Within rev-vdW-DF2, the reaction AlI3* → AlI2* + I* on Mo(111) (remark: this method missed its lab check; it probably has a faster way to split) is found to have an activation barrier relative to the adsorbed reactant of 0.06 eV and an ETS − E(gas-phase reactant) of -4.58 eV.
Within r2SCAN-D4//ωB97X-D3(BJ), the unimolecular decomposition of SiF3(NiPr2)(g) to SiF2(NiPr2)(g) and F(g) (remark: not checked against measurements) is found to have a bond dissociation energy at 0 K of 6.83 eV.
Within r2SCAN on r2SCAN+rVV10 geometries, a surface O atom (bonded to Zn and Ga, and to O of the adsorbate; 0.6 Å below the adsorbate-free surface's top heavy atom) beside intact adsorbed O3 on amorphous InGaZnO4 bearing 6.9 OH groups per square nanometer (θ = 0.86 nm⁻²) (remark: one small patch, and a learned potential made the glass; the surface is metastable, as it has a lower form; a bond of the surface opens; less sure, as electrons probably drifted into a level that the hole pulls down) is found to have a Bader charge of O with the core hole (hole charge included) of -0.45 e.
Within rev-vdW-DF2//r2SCAN+rVV10, the reaction [C2H3O2]* + HfCl4 → Cl* + [C2H3O2]HfCl3* at a full inhibitor layer of acetic acid (bound by AcOH + OH* → C2H3O2* + H2O; 4.1 per nm²) on amorphous MoO3 with an OH density of 4.1 nm⁻², as a model of native Mo oxide (in-plane cell area 1.46 nm²) (remark: not checked against measurements; a lower path may exist; a structure isn't fully relaxed; from a constrained structure, not a true saddle; one patch of a glass that a learned potential made; other bonds change too; the reference layer relaxed to a lower form) is found to have an ETS relative to the separated reactants of -0.27 eV and a reaction barrier from the adsorbed state of 0.75 eV.
Within rev-vdW-DF2, the Ti_Nb defect 3.3 Å beneath the Si-terminated (10-12) surface of NbSi2 is found to have a perpendicular height of titanium measured from the outermost atoms of the clean surface of -3.29 angstrom, an off-centre displacement of the titanium atom of 0.01 angstrom, a r(Ti–nearest Si) of 2.58 angstrom, a Bader charge on Ti of 1.13 e and a maximum displacement of the host atoms of 0.06 angstrom.
Within r2SCAN+rVV10, the reaction [C4H11N]* + MoO2Cl2 → [C4H11N]·MoO2Cl2 at a full inhibitor layer of butylamine (bound by BuNH2 → C4H11N*; 1.7 per nm²), less one molecule per cell, on amorphous Si3N4 with surface densities of 4.3 NH2 and 4.3 NH per nm² (in-plane cell area 1.16 nm²) (remark: one patch of a glass that a learned potential made; the reference layer relaxed to a lower form; the slab has a lower form) is found to have a Bader charge of the reacting Si atom at the transition state of 3.09 e, a Bader charge of the reacting N atom at the transition state of -1.27 e and a Bader charge of the reacting Mo atom at the transition state of 2.46 e.
the H + Bi system (two neutral atoms in free space) (lowest state identified, atoms colliding head-on, vs. initial relative kinetic energy) was studied in scalar-relativistic MP2 (remark: not checked against measurements; lacks spin-orbit coupling, which matters here), where its closest-approach distance at 1 eV equals 1.288 angstrom, its closest-approach distance at 3 eV equals 1.200 angstrom, its closest-approach distance at 10 eV equals 1.028 angstrom, its closest-approach distance at 30 eV equals 0.816 angstrom and its closest-approach distance at 100 eV equals 0.574 angstrom.
gas-phase fragmentation of the Ru(OAc)3⁻ anion to Ru(OAc)2⁻ and neutral OAc was studied in ωB97M-V//ωB97X-D3(BJ) (remark: not checked against measurements), where its fragmentation energy at 0 K equals 4.20 eV.
gaseous SiMe(OEt)2 (name: diethoxo(methyl)silicon) was studied in ωB97M-V//ωB97X-D3(BJ), where its Si 3p character of the excess-electron orbital in the relaxed anion equals 49 %, its Si 3s character of the excess-electron orbital in the relaxed anion equals 24 %, its C 2p character of the excess-electron orbital in the relaxed anion equals 9 %, its O 2p character of the excess-electron orbital in the relaxed anion equals 8 %, its H 1s character of the excess-electron orbital in the relaxed anion equals 4 % and its RMS orbital radius of the additional electron in the relaxed negative ion equals 1.9 angstrom.
Within r2SCAN+rVV10 on rescaled r2SCAN geometries, O trapped at a vacancy of Ir in IrSi (space group Pnma) (O next to 2 Si and 1 Ir, including the vacancy's formation, O taken from O2 gas, removed Ir referred to the pure element) (remark: not checked against measurements) is found to have a solution energy without ZPE correction of -0.45 eV and a dissolution energy with r2SCAN zero-point correction of -0.41 eV.
a vacuum-separated ZrO2 (101) slab containing 12 cation planes and constructed from the non-centrosymmetric orthorhombic structure (space group Pca2_1) (polar axis along c, clean surfaces, labeled by the as-cut polarization) was studied in r2SCAN+rVV10 (remark: not checked against measurements; the film left that phase as it relaxed, and what it became depends on the search), where its excess normal force per unit width per face along the 5.06 Å cell edge (positive in tension) equals -4.20 N/m, its surface excess stress per side of the slab, at right angles to the 5.06 Å cell axis (negative if compressive) equals 4.48 N/m and its absolute in-plane excess shear stress per surface parallel to the 5.06 Å cell edge equals 0.04 N/m.
Within scalar-relativistic Hartree-Fock, the Tl + Pb system (two neutral atoms in free space) (lowest-lying state found, classical elastic scattering, repulsive part of the interaction, vs. relative kinetic energy) (remark: not checked against measurements) is found to have a cross section for momentum transfer at an energy of 100 eV of 6.41 Å², a cross section for momentum transfer at an energy of 300 eV of 4.29 Å², a cross section for momentum transfer at an energy of 1000 eV of 2.53 Å² and a cross section for momentum transfer at an energy of 3000 eV of 1.45 Å².
An O atom (bonded to O and Si of the surface) of reacted atomic O (turned into HO2 (with OH from the slab, on Si)) on α-cristobalite SiO2(101) surface with 4.9 single silanol groups per nm² (θ = 0.61 nm⁻²) was studied in r2SCAN ΔSCF on r2SCAN+rVV10 geometries (remark: its lab check passed, but had no case like this; other products may be lower), where its initial-state part of BE(O 1s) − BE(substrate O 1s) equals 1.22 eV.
a free-standing (111) film of 5 cation layers cut from polar orthorhombic (Pca21) HfO2 (polar axis c, at +1.5% biaxial strain, bare) was studied in r2SCAN+rVV10 (remark: not checked against measurements), where its avg. cation Bader charge, cation layer no. 1 from positive polar face equals 2.63 e, its avg. cation Bader charge, cation layer no. 2 from positive polar face equals 2.67 e, its avg. cation Bader charge, cation layer no. 3 from positive polar face equals 2.67 e, its avg. cation Bader charge, cation layer no. 4 from positive polar face equals 2.67 e and its avg. cation Bader charge, cation layer no. 5 from positive polar face equals 2.64 e.
Within r2SCAN+rVV10//rev-vdW-DF2, Ir(111) with adsorbed CH3NC(CH3)NCH (remark: the same calculation in rev-vdW-DF2 missed its lab check) is found to have a formation energy E_f with respect to gaseous CH4, NH3 and H2 of 3.81 eV.
Within DD-RSH-CAM, the point defect Ru_Al in monoclinic Al7N8Sc (space group Cm) (ordered compound, not a random alloy, Wyckoff site 2a, 4 × N at d_avg = 1.91 Å) is found to have a 0–0 transition energy for hole capture starting from charge state 0 of 3.02 eV, a lattice relaxation energy for hole capture by the 0 charge state of 0.85 eV, an avg. phonon energy (h⁺ capture at q = 0) of 79 meV, a lower bound on the Huang–Rhys factor S for hole capture in charge state 0 of 10.8, a classical activation barrier to radiationless hole capture at a centre of charge 0 of 1.38 eV and an emission peak energy for radiative hole capture in charge state 0 of 2.17 eV.
Within rev-vdW-DF2, Ru(chd) adsorbed on Ru(0001) (chd: 1,3-cyclohexadiene) is found to have a net Bader charge of the adsorbate of 0.14 e, a ΔΦ (after minus before adsorption) at one adsorbate per 1.02 nm² of -1.03 eV and a harmonic ν_max of the adsorbate of 3093 cm^-1.
Within ωB97M-V//ωB97X-D3(BJ), the gas-phase ion-pair formation e⁻ + Ge(O)H2 → Ge(O)H⁺ (rearranged) + H⁻ + e⁻ (remark: not checked against measurements; unsure, as CCSD(T) disagrees) is found to have a thermodynamic energy threshold E_thr at 0 K of 7.52 eV.
Within harmonic transition-state theory on rev-vdW-DF2, the elementary step Mo(NH)I* → Mo(NH)* + I* on β-Mo2N(001) (Mo/N termination) (remark: this method missed its lab check on barriers; the program warned about an electronic state) is found to have a log10(k1/s⁻¹), forward step, T = 200 °C of 8.4, a log10(k1/s⁻¹), forward step, T = 300 °C of 9.1, a log10(k1/s⁻¹), forward step, T = 400 °C of 9.7 and a base-10 logarithm of the per-site reverse rate constant in s⁻¹ at 300 °C and unit coverages of 11.0.
the gas-phase dissociative ionization e⁻ + W(tBu)Cl5 → W(tBu)Cl4 + Cl⁺ + 2 e⁻ was studied in B2GP-PLYP-D3(BJ)//ωB97X-D3(BJ) (remark: not checked against measurements), where its thermodynamic energy threshold E_thr at 0 K equals 14.97 eV.
Within GGA-PBEsol, polar o-phase (Pca21) HfO2 containing uncompensated O vacancies at a site concentration of 1.56% ((111) film at 0% biaxial strain, Hf32O63 cell, uniform polarization reversal with the polar and spacer layers swapping roles) (remark: the same calculation in r2SCAN+rVV10 missed its lab check; another path to the same state is lower; real films switch at far lower fields) is found to have an intrinsic coercive field from the maximum slope of the switching path, forward of 16.8 MV/cm and an intrinsic Ec from the steepest slope of the path (backward) of 14.8 MV/cm.
Within r2SCAN+SOC + Boltzmann transport with a constant mean free path, tetragonal LaRhSi3 (space group I4mm) (cell and coordinates from the r²SCAN meta-GGA) (remark: not checked against measurements) is found to have a three-axis average of the transverse orbital MR at a field-mean free path product of 100 T nm of 0.84 %, a three-axis average of the transverse orbital MR at a field-mean free path product of 1000 T nm of 31 %, an ordinary (orbital) longitudinal magnetoresistance averaged over three axes at a field–mean-free-path product of 100 T nm of 0.38 % and an ordinary (orbital) longitudinal magnetoresistance averaged over three axes at a field–mean-free-path product of 1000 T nm of 13 %.
Within r2SCAN+rVV10, H-terminated Si(110) (one H per top Si atom) with 1.6 HCl per nm² adsorbed (1.25 nm² slab cell) (remark: a rebuilt layer, which a real surface needn't reach) is found to have an average Bader charge on added H atoms coordinated to 1 Si of -0.67 e and a r(H-Si), average bond length for added H atoms bonded to 1 Si of 1.477 angstrom.
Within r2SCAN + Boltzmann transport with a constant relaxation time, orthorhombic B2CaRh2 (space group Fddd) (r²SCAN geometry, a < b < c setting) (remark: this method missed its lab check on Hall coefficients for a constant mean free path) is found to have a normal Hall coefficient at 295 K (low field along a, negative for n-type conduction) of 16.5 ×10⁻¹⁰ m³/C, a normal Hall coefficient at 295 K (low field along b, negative for n-type conduction) of 3.17 ×10⁻¹⁰ m³/C, a RH (ordinary, B → 0, B ∥ c, T = 295 K, negative if electron-like) of -7.17 ×10⁻¹⁰ m³/C and a directional mean of the ordinary Hall coefficient for ωcτ ≪ 1 at 295 K (RH < 0 for electrons) of 4.17 ×10⁻¹⁰ m³/C.